According to LAK on r²SCAN geometries, P-4m2 Si3Ge doped with 1.5×10²¹ cm⁻³ B (4.17% of the Si sites) (ordered alloy, periodic array of neutral dopants, site beside 4 Si, at the undoped r2SCAN lattice, site symmetry -42m, no spin-orbit coupling) (remark: not checked against measurements; another form is close in energy, and other methods may prefer it) has a valence-band shift ΔEv relative to the undoped crystal, aligned at the host cores of 0.155 eV, a VBM spectral weight of 99 %, a B character of the VBM of 3.6 %, an EC(doped) − EC(undoped) with the host cores aligned of 0.057 eV, a band-unfolding weight of the CBM state of 99 % and a projection of the CBM state onto B of 0.0 %.
According to PBEsol, a single Ti adatom on the Si-terminated surface of the FeB-type TiSi(100) slab (without reconstruction, thermodynamically most stable termination) (remark: the same calculation in r2SCAN missed its lab check on pure metals' adatoms; uses lower magnetic states in which it wasn't relaxed; this ideal face wouldn't be stable in equilibrium) has a migration energy Em for motion along [010] of 1.40 eV.
According to r²SCAN ΔSCF on r²SCAN+rVV10 geometries, a P atom (in ClP; bonded to Cl, and to 3 Ir of the surface) of reacted PCl3 (split into ClP (on Ir) and 2 × Cl (on Ir)) on bare Ir(111) surface (surface coverage 0.98 nm⁻²) (remark: its lab check passed, but had no case like this; other products may be lower) has a P 2p3/2 BE (vs. EF, one-point calibration to experiment) of 130.10 eV.
According to r²SCAN ΔSCF on HSE06 geometries, an O atom (bonded to 1 Zr at 1.89 Å and 1 Hf at 1.94 Å with an angle of 124°; 5.1 Å from the defect's centre; 0.1 Å into the orthorhombic Hf0.5Zr0.5O2 from the interface) at an O vacancy (charge 0; 0.7 Å into the amorphous SiO2 from the interface) in a stack of orthorhombic Hf0.5Zr0.5O2(100) on amorphous SiO2 (remark: atoms' shifts narrowly missed their lab check; one small model of the interface; the alloy is an ordered stand-in; atoms move off their sites; not converged with the cell's size) has a core-level O 1s binding-energy shift (relative to the mean line inside the orthorhombic Hf0.5Zr0.5O2 without the defect) of -0.99 eV.
At the B3LYP-D4/C-PCM level, the first transition state in the aqueous cleavage of the Sn-O bond of Sn(OH)3-OSn(OH)3 (a cluster model of SnO2) by two HF (3 further explicit waters, etchant at 1 mol/L, its parts already together, a path on which the metal first binds the new group; at this point: Sn-F forms and H transfer) shows a r(Sn–O_leaving) of 2.166 angstrom, an imaginary-mode frequency νi (magnitude) of 65 cm-1, an internuclear distance of the nascent Sn–F bond of 3.140 angstrom and an angle between the forming bond and the leaving-group bond of 77 degrees.
According to LAK on r²SCAN geometries, an O atom (bonded to 3 In and 1 Zn; 2.95 Å from the defect) at an O vacancy holding one H (charge -1; as H on metal; the missing O was bonded to 1 In, 1 Ga and 1 Zn; nearest metals Zn at 2.0 Å, In at 2.1 Å, Ga at 2.2 Å, Ga at 2.6 Å and Ga at 2.9 Å) in InGaZnO4 in the amorphous phase (remark: such values missed their lab check; a learned potential made the glass; it may ionize in a larger cell; metals trap two of the electrons, and in HSE06 such forms are almost never as stable as charge +1; the sign means little, as η is near 1) has a nuclear quadrupole coupling constant C_Q of ¹⁷O of -2.06 MHz.
According to r²SCAN, an O atom (bonded to 2 Ga and 1 Zn; 2.14 Å from the defect) at an O vacancy (charge +2; the missing O was bonded to 3 Ga; nearest metals Ga at 2.3 Å, Ga at 2.3 Å, Ga at 2.6 Å, Ga at 2.8 Å and Ga at 3.5 Å) in amorphous Ga-Zn-O with Ga:Zn = 5:1 (remark: not checked against measurements; a learned potential made the glass; without the cell's charged background, about 0.2 eV higher per unit of positive charge; with the core hole its sign may differ) has an initial-state oxygen 1s core-electron binding energy minus its mean value in the film without defects of 0.21 eV and a ΔEB(O 1s, initial state) with respect to the same site in the defect-free cell of 0.15 eV.
According to r²SCAN+rVV10//rev-vdW-DF2, the elementary step Zn(C2H5)* → Zn* + C2H5* on the (0001) surface of ruthenium (remark: the same calculation in rev-vdW-DF2 missed its lab check) has a forward activation barrier from the adsorbed reactant of 0.25 eV.
According to r²SCAN+rVV10, the reaction [C4H9O3P]H* + MoO2Cl2 → [C4H9O3P]MoO2Cl* + HCl at a full inhibitor layer of butylphosphonic acid (bound by BuPO3H2 + OH* → PC4H10O3* + H2O; 3.4 per nm²) on a-TiO2 (4.1 OH/nm²) (A = 1.46 nm² per cell) (remark: not checked against measurements; a chelated product may be lower; one patch of a glass that a learned potential made; the separated products may be too high) has an overall reaction energy, separated reactants to separated products of 0.40 eV.
According to HSE06 on r²SCAN geometries, an H atom (no metal; nearest O at 2.77 and 2.83 Å; H at 0.766 Å) at an O vacancy holding two H (charge +1; as H2; the missing O was bonded to 2 In, 1 Ga and 1 Zn; nearest metals Ga at 2.0 Å, Zn at 2.6 Å, In at 2.8 Å, In at 3.1 Å and In at 3.6 Å) in amorphous In-Ga-Zn oxide (In:Ga:Zn = 3:2:1) (remark: a learned potential made the glass; it may ionize in a larger cell; this form is never the stable one in HSE06) has a s-orbital spin population in the atom's PAW sphere of -0.007 electrons.
According to HSE06, interstitial C in monoclinic hafnium oxide (P21/c, monoclinic) (charge -1, spin 1/2, about C1 symmetry, nucleus: Hf with 7 O at 2.04 to 2.28 Å and 1 C at 2.51 Å, 2.51 Å from the atom with the most spin) (remark: this charge is never the stable one; the isotropic part lacks core polarization) has a ¹⁷⁷Hf HFC principal value Aii (lowest in magnitude) of -8.55 MHz, an intermediate-magnitude principal value of the ¹⁷⁷Hf hyperfine tensor of -16.3 MHz and a ¹⁷⁷Hf HFC principal value Aii (greatest in magnitude) of -17.7 MHz.
According to r²SCAN+rVV10, EtSH adsorbed on Si(111), with one Cl on each top Si atom (non-dissociative adsorption, θ = 0.87 nm⁻²) has a net charge of the adsorbed species by Bader partitioning of 0.01 e and a VL shift upon adsorption of 0.19 eV.
At the transition-state theory on ωB97M-V//r²SCAN+rVV10 level, the reaction RuO4 → RuO4 (which only trades O with the surface, and is left with no bond to it) on a-SiO2 (4.1 Si-CH3/nm²) (10 Pa gas pressure, 1.45 nm² cell) (remark: r2SCAN+rVV10 missed its lab check on sticking probabilities; a lower path may exist; a lower, reacted state exists; a product has no bond to the surface, and might desorb; its electronic state is in doubt; may include the release of crowding strain; one patch of a glass that a learned potential made; other bonds change too; the saddle may be that of another motion; the slab may have a lower form; with estimated vibrations) shows a log10 of net reaction events per site per second at 150 °C, disregarding competing reactions of -25.1, a log10 of net reaction events per site per second at 250 °C, disregarding competing reactions of -20.3, a log10 of net reaction events per site per second at 350 °C, disregarding competing reactions of -17.0 and a log10 of net reaction events per site per second at 450 °C, disregarding competing reactions of -14.5.
According to r²SCAN on HSE06 geometries, a Cl substitutional on O in monoclinic zirconia (P21/c, monoclinic) (charge +2, spin 1/2, on the O site with 3 Zr at a mean 2.09 Å, about C1 symmetry, nucleus: Zr with 6 O at 2.03 to 2.20 Å and 1 Cl at 2.48 Å, 4.2 Å from the atom with the most spin) (remark: this charge is never the stable one; the isotropic part lacks core polarization; in a test radical the isotropic part was over 25% off the all-electron value) has an axial hyperfine parameter b of ⁹¹Zr (defined by A∥ = a + 2b) of -0.18 MHz.
According to rev-vdW-DF2//r²SCAN+rVV10, the reaction OH* + aniline → NHPh* + H2O (surface group's replacement) on hydroxylated β-Ga2O3(010) surface (5.8 terminal OH nm⁻², 5.8 bridging OH nm⁻²) (A = 1.37 nm² per surface cell) (remark: not checked against measurements) has a binding energy before reaction (negative if bound) of -1.17 eV, a reaction energy ΔE, separated reactants → separated products of 0.20 eV, a best-site reaction energy including product desorption, from separated reactants to separated products (best of the sites found) of 0.17 eV, a pre-desorption reaction energy, from separated reactants to adsorbed products of -0.21 eV and a desorption energy of the gas-phase product of 0.41 eV.
At the r²SCAN level, an additional copper atom in the amorphous Si4O5N2 matrix (most stable site in each amorphous cell, cell-averaged) (remark: not checked against measurements; a learned potential made the glass; a charge between them is left out, as it didn't stay on the guest) shows a transition level (-/+) above Ev of 2.55 eV.